Computed values

At the HSE06-D3(BJ)//r²SCAN+rVV10 level, the reaction N-H* + HfCp(NMe2)3 → N-Hf(C5H5)(NMe2)2* + HNMe2 (HfCp(NMe2)3 = (cyclopentadienyl)tris(dimethylamido)hafnium) at a full inhibitor layer of benzotriazole (bound by benzotriazole + NH2* → C6H4N3* + NH3; 3.4 per nm²), less one molecule per cell, on amorphous Si3N4 surface with 4.3 NH2 nm⁻² and 4.3 NH nm⁻² (simulation cell cross-section 1.16 nm²) (remark: not checked against measurements; its edge-sharing tetrahedra may be unusually reactive; one patch of a glass that a learned potential made; the slab has a lower form) shows a transition-state energy referenced to the reactants at infinite separation of 0.59 eV, an E_a from the adsorbed state of 1.60 eV, an increase in TS energy caused by the inhibitor, relative to the uninhibited surface, each at its best site of 1.19 eV, a reaction energy from the separated reactants to the adsorbed products of 0.48 eV and a reaction energy including product desorption, relative to the separated reactants of 0.19 eV.

At the ωB97M-V//r²SCAN+rVV10 level, the reaction [C11H19O2]* + Ru(tmm)(CO)3 → [C11H19O2]Ru(tmm)(CO)2* + CO (Ru(tmm)(CO)3 = tricarbonyl(trimethylenemethane)ruthenium) at a full inhibitor layer of 2,2,6,6-tetramethyl-3,5-heptanedione (enol) (bound by Hthd + OH* → C11H19O2* + H2O; 1.4 per nm²) on a-SiO2 slab with 4.1 surface OH per nm² (simulation cell cross-section 1.45 nm²) (remark: not checked against measurements; an unconfirmed saddle; one patch of a glass that a learned potential made; the reference layer relaxed to a lower form; the slab has a lower form) shows a transition-state energy referenced to the reactants at infinite separation of 1.80 eV and an E_a from the adsorbed state of 2.39 eV.

At the optB88-vdW//r²SCAN+rVV10 level, the reaction [C11H19O2]* + Hf(NMe2)4 → NMe2* + [C11H19O2]Hf(NMe2)3* (Hf(NMe2)4 = tetrakis(dimethylamido)hafnium) at a full inhibitor layer of 2,2,6,6-tetramethyl-3,5-heptanedione (enol) (bound by Hthd → C11H19O2* + ½ H2; 1.9 per nm²) on bare (0001) face of ruthenium (simulation cell cross-section 1.57 nm²) (remark: not checked against measurements; from a constrained structure, not a true saddle) shows a transition-state energy referenced to the reactants at infinite separation of 2.73 eV and an E_a from the adsorbed state of 3.60 eV.

According to r²SCAN+rVV10, the reaction [C2H5O]* + Hf(MeCp)2Me(OMe) → Me* + [C2H5O]Hf(MeCp)2(OMe) (Hf(MeCp)2Me(OMe) = methoxo(methyl)bis(methylcyclopentadienyl)hafnium) at a full inhibitor layer of ethanol (bound by EtOH → C2H5O* + ½ H2; 6.7 per nm²) on bare (110) face of tungsten (simulation cell cross-section 1.48 nm²) (remark: not checked against measurements; a higher saddle may lie on the way; an inhibitor lifts off the surface, over an unknown barrier; includes a rearrangement of the surface; the top may be a constrained point on the way into the layer) has a transition-state energy referenced to the reactants at infinite separation of 2.42 eV.

At the optB88-vdW//r²SCAN+rVV10 level, the reaction O-H* + MoO2Cl2 → O-MoO2Cl* + HCl at a full inhibitor layer of (diethylamino)trimethylsilane (bound by SiMe3(NEt2) + H* → SiC3H9* + C4H11N; 2.7 per nm²), less one molecule per cell, on amorphous Al2O3 with 7.2 OH per nm² (1.11 nm² cell) (remark: not checked against measurements; one patch of a glass that a learned potential made; the slab has a lower form) shows a transition-state energy referenced to the reactants at infinite separation of -0.07 eV, an E_a from the adsorbed state of 1.13 eV, a reaction energy from the separated reactants to the adsorbed products of -0.72 eV and a reaction energy including product desorption, relative to the separated reactants of -0.29 eV.

According to r²SCAN+rVV10, the reaction TiCl4 → TiCl4* (between the inhibitors) at a full inhibitor layer of acetylacetone (enol) (bound by Hacac → C5H7O2* + ½ H2; 3.4 per nm²), less one molecule per cell, on clean TiN (100) facet (simulation cell cross-section 1.78 nm²) (remark: not checked against measurements; the top may be a constrained point on the way into the layer) has a transition-state energy referenced to the reactants at infinite separation of -1.14 eV.